Simulation summary

gas-phase reaction BiCl2 → BiCl + Cl; PBE0-D3(BJ); initial-state Bi-Cl bond length for the ligand that is lost 2.427 Å; total Wiberg-Mayer bond order to the leaving ligand 0.91; relaxed force constant of the bond that breaks 201 N/m; q_Bader(LG), reactant (LG = leaving group) -0.53 e; De to unrelaxed fragments 315 kJ/mol